We ran MACE-MPA-0 (machine-learned potential) on the (111) surface of Y2Ni6B in Fm-3m (17.8 Å film) and found that its surface formation energy is 1.36 J/m2. When the (100) surface of Ti2ZnSn in I4/mmm (4.0 Å film) is calculated with r²SCAN+D3(BJ), the work function Φ is 4.10 eV. We ran DFT (PBEsol) on MgLaCu2Al in I-4m2, tetragonal and found that its E_form is -0.22 eV/atom. When a freestanding sheet of In3Ga3STe5 in Cm, monoclinic (1 layer thick) is calculated with HISS (remark: doubtful), the CBM depth below vacuum is 3.71 eV. When CaAgCu4 in I-4m2 is calculated with SevenNet-0 (machine-learned potential), the compression modulus is 96 GPa. When a neutral N monovacancy (VN) (site 5 of 5) in Nb6WC2N5 in P1, triclinic (28-atom cell, chemical potentials of the pure elements) is calculated with DFT (r2SCAN), the formation enthalpy is 4.27 eV. We ran PET-OMAD-S (machine-learned potential) on a neutral Mg monovacancy (VMg) (next to 2 Mg and 6 Pd) in Mg4Pd3 in R-3, rhombohedral (Pd-rich limit, 28-atom supercell) and found that its formation enthalpy is -0.95 eV. We ran hybrid DFT (HSE06) on a Sn-on-Ga substitution (SnGa) in PdGaAl in I4mm, tetragonal (1 out of 9) and found that its electronic DOS in a window of about ±0.4 eV centered on the Fermi energy is 0.190 states/eV per atom. When a neutral Al monovacancy (VAl) (12-fold site) in ScCoAl5 in P4/mmm, tetragonal (28-atom supercell) is calculated with DFT (LDA), the electronic DOS in a window of about ±0.4 eV centered on the Fermi energy is 0.387 states/eV per atom. We ran hybrid DFT (HSE06) on Ag3Cu in P4/mmm, tetragonal and found that its electronic DOS in a window of about ±0.2 eV centered on the Fermi energy is 0.229 states/eV per atom and its average band velocity magnitude at EF is 13.49 10⁵ m/s. When a tetragonal NaAlH4(101) slab (4.5 Å thin film) is calculated with DFT (r2SCAN), the CBM depth below vacuum is 1.33 eV. We ran hybrid DFT (HSE06) on a neutral Al-on-Nb antisite in NbAuAl2 in P4/mmm (32-atom cell) and found that its electronic DOS in a window of about ±0.4 eV centered on the Fermi energy is 0.315 states/eV per atom.